Computed values

crystal; space group; theory; average nearest-neighbor distance around Sc (CN = 12) [Å]; average nearest-neighbor distance around Zr (CN = 12) [Å]
monoclinic Pt₆Fe₃Sc₂Zr; C2/m; r2SCAN meta-GGA; 2.794; 2.798